First-principles data

HfV3In2C2 (#156) by PET-MAD-S 1.6 (machine-learned potential) (remark: without LO-TO splitting) -> highest zone-center phonon 640 cm⁻¹
anti-ThCr2Si2-type La2BiO2, point defect Ti(La), 1 in 10 by r²SCAN -> substitution energy 2.54 eV
Ca4PdN2 (#63), point defect Sr(Ca) (4-fold site), 1 in 16 by HSE -> substitution energy 0.19 eV
La3Co2Si2N3 (#139) by HSE -> calculated band gap 0.00 eV
Zr3Ni2Si4 (#12) by r²SCAN -> density of states within about 0.2 eV of the Fermi level 0.366 states/eV per atom
Ga2SbS4 (#87), (100) facet, 3.6 Å film by GGA-PBEsol -> calculated band gap 0.00 eV
EuIrSn2 (#63), (010) facet, 5.5 Å film by HISS -> work function 3.34 eV
Sn3Bi12S19Cl2 (#8), middle pair by MACE-MPA-0 (machine-learned potential) (remark: doubtful: it includes the strain energy of another functional's geometry) -> interaction energy of the pair (negative for attraction) 0.430 eV